[harmonic transition-state theory on r2SCAN+rVV10//rev-vdW-DF2] H2* + O* → OH* + H* on Ru(0001) (7.9 O/nm² precoverage), 1.02 nm² cell (remark: the same calculation in rev-vdW-DF2 missed its lab check on clean surfaces' barriers): log10 k_fwd (s⁻¹ per site, unit coverages) at 200 °C = 5.3, log10 k_fwd (s⁻¹ per site, unit coverages) at 300 °C = 6.6, log10 k_fwd (s⁻¹ per site, unit coverages) at 400 °C = 7.5, log10 of the reverse rate coefficient in s⁻¹ per surface site at 300 °C, for unit coverages of the reacting species = 4.7